Calculated properties

crystal, system, functional, remark, isotropic part of the ²⁹Si hyperfine tensor [MHz], silicon-29 dipolar hyperfine coupling constant (A∥ − A_iso)/2 [MHz]
4H-SiC, "gallium–silicon defect pair (Ga_{Si}–Si_{C}), 4H polytype, charge 0, spin 1/2, on the hexagonal site of Si and the quasi-cubic site of C, about Cs symmetry, nucleus: Si with 3 Si at 2.15 to 2.16 Å and 1 Ga at 2.29 Å, part of the defect and with the most spin", r2SCAN on HSE06 geometries, the isotropic part lacks core polarization, -58.0, -53.8